Within r2SCAN+rVV10, ScPSe2S2 (space group P-1) (calculated at 300 K) is found to have a median phonon group velocity (heat-carrying modes, minimum-κ direction) of 1.1 km s⁻¹ and a median relaxation time τ of the heat carriers in the most thermally resistive direction of 19 ps.